Calculated properties

Q: What does r²SCAN+D3(BJ) give for C8H12Se4 (P-1, No. 2)?
A: The computed minimum direct energy gap is 1.414 eV.

Q: What does HSE06+D3(BJ) give for CaAsS3 (R-3)?
A: The computed minimum direct energy gap is 3.190 eV.